Calculated properties

Calculations on a 2D form of 1T-HfSe₂ (1 layer) with LDA yield an E_vac − E_CBM of 5.26 eV.
With PBE+D3(BJ), we obtain for the (010) face of calcium tin oxide (Ca₂SnO₄) (space group No. 55) (4.8 Å film) an IP of 4.85 eV.
With rVV10, we obtain for Bi₂Sb₂STe₅ (space group No. 8) a lattice parameter a of 7.592 Å, a cell length b of 4.375 Å and a c-axis lattice parameter of 20.25 Å.
With PBE, we obtain for SrCH2O3Cl (space group C2/m) a theoretical Eg of 3.66 eV.
With WC, we obtain for D023-ZrGa3 (space group I4/mmm) a D(E) averaged from about 0.2 eV below to about 0.2 eV above EF of 0.256 states/eV per atom.
With PBE, we obtain for Al₃Ga₃As₅Sb (space group No. 156) a lattice parameter a of 4.113 Å and a c-axis lattice parameter of 20.34 Å.
With RPBE+D3, we obtain for the Bi_{Sn} defect in tin carbide (SnC) (space group No. 119) (under -1.5% of biaxial strain in the (001) plane, 1 in 16) (remark: doubtful: the moment doesn't fit the electron count, so bands are partly filled on this k-mesh) a total spin moment ms of the cell of 0.777 μ_B and a largest atomic spin magnetic moment of 0.078 μ_B.
With LDA, we obtain for the Te_{As} defect in In₅PAs₄ (space group No. 82) (8.33% Te) a theoretical E_LUMO − E_HOMO of 0.000 eV.
Calculations on a 2D form of Sc₂Se₂Te (space group No. 166) (2 layers) with rev-vdW-DF2 yield a theoretical smallest direct gap of 1.356 eV.
Calculations on Hf2S (space group P63/mmc) with PBEsol yield a lattice parameter a of 3.347 Å, a c-axis lattice parameter of 11.68 Å, a ρ of 11.39 g/cc, a mean distance to the closest neighbouring atom of 2.599 Å and a closest atom–atom distance of 2.599 Å. In the lab, it shows a = 3.37, c = 11.79 Å (anti-2Ha-NbS2 type) and a density of 11 g/cm³ (x-ray).
With r2SCAN, we obtain for the Ni_{Al}⁰ defect in intermetallic NiCuAl (space group No. 156) (27-atom cell, from the pure elements) an E_f of -0.40 eV.
With PBE, we obtain for the (010) surface of PtPdCu2 (space group C2/m) (6.8 Å film) a surface energy γ of 1.67 J/m2.